Computed values

Q: What does rev-vdW-DF2 give for adsorbed atomic I on Si-terminated NiSi2(111) precovered with CH2CHCH2 at 5.2 × 10¹⁴ cm⁻² (slab area 1.15 × 10⁻¹⁴ cm² per cell) (remark: the surface itself rearranges; the layer has a lower arrangement that the search missed; the search may have missed a lower arrangement of the layer)?
A: The shortest interfacial I–Si bond, adsorbate I to surface Si is 2.63 Å.

Task: estimate the rev-vdW-DF2 result for atomic iodine on the silicon-terminated (112) face of tetragonal MoSi2 precovered with chlorine at 8.1 atoms/nm² (slab area 1.24 × 10⁻¹⁴ cm² per cell) (remark: the surface itself rearranges; the layer rearranges into a higher form than its reference, and a lower one may exist; the layer has a lower arrangement that the search missed; may include a further rebuilding of the surface).
Answer: shortest interfacial I–Si bond, adsorbate I to surface Si 2.49 Å

Task: estimate the rev-vdW-DF2 result for SiH2I2 adsorbed on (111)-oriented, Ni/Si-terminated NiSi after prior adsorption of 2.6 PF3 per nm² (slab area 1.16 × 10⁻¹⁴ cm² per cell) (remark: it may split as it lands).
Answer: shortest interfacial I–Si bond, adsorbate I to surface Si 3.14 Å, longest I–Si bond in the adsorbed species 2.50 Å and Si–H bond length in the adsorbate 1.48 Å